crystal; case; method; remark; result
monoclinic HfO₂(1̄11) hydroxylated to 2.3 bridged and 2.3 terminal OH groups/nm²; "O atom (bonded to S; accepting an H bond from O) of intact adsorbed SOCl2, surface coverage 0.76 nm⁻²"; HSE06 ΔSCF on r2SCAN+rVV10 geometries; "its lab check passed, but had no case like this; partly dissociated, with a bond stretched by over 18%; at best metastable, as a reacted form is lower"; "core-level O 1s binding energy (from the vacuum level of the adsorbate-free surface, calibrated to one measured line) 536.77 eV; core-level O 1s binding-energy shift (relative to the substrate's own line) 1.57 eV"
the aqueous oxidation of the Ge-Si bond of Ge(OH)2-Si on an edge of a ten-atom cage cut from silicon and capped with H, as on a (100) face, with Si elsewhere (a cluster model of SiGe) by H2O2; 3 further explicit waters, etchant at 1 mol/L, multistep oxidation; ωB97M-V/SMD//B3LYP-D4; "this method missed its lab check; the change with temperature is unreliable; ωB97M-V's barriers for Ge and SiGe are far above those from measured etch rates"; "Gibbs energy barrier at 80 °C (largest rise from the reactants or any minimum reached first) 95.6 kJ/mol; log10 of the Eyring rate per bond in s⁻¹ (80 °C, 1 mol/L of etchant) -1.3"
the reaction Rh(Me-amd)(CO)2* → Rh(CH3NC(CH3)NCH2)(CO)2* + H* on Rh(111) precovered with 23.5 B per nm²; 1.57 nm² cell, Me-amd: N,N'-dimethylacetamidinate; rev-vdW-DF2; "this method puts whole depositions too far uphill; the surface itself rearranges; an adsorbed state may be short-lived; the layer rearranges into a lower form than its reference; the layer has a lower arrangement that the search missed; the search may have missed a lower arrangement of the layer"; reaction energy (each species adsorbed separately) -1.12 eV
(101)-oriented α-cristobalite SiO₂ with a single-silanol surface concentration of 4.9 × 10¹⁴ cm⁻²; "Hf atom (in C8H19HfN2O2; bonded to 2 N and 2 O, and to 2 O of the surface) of the adsorbed product of the step O-Hf(NEtMe)3* + AcOH → O-Hf(NEtMe)2(OAc)* + HNEtMe (earlier: Hf(NEtMe)4 binds at O-H and loses NEtMe as HNEtMe), surface coverage 0.61 nm⁻²"; r2SCAN on r2SCAN+rVV10 geometries; the product may have lower forms; "Bader charge of Hf (ground state) 2.49 e; Bader charge of Hf (with the core hole, counting its charge) 2.54 e; adsorbate's gain of Bader electrons with the core hole (which overstates the charge transfer) 0.20"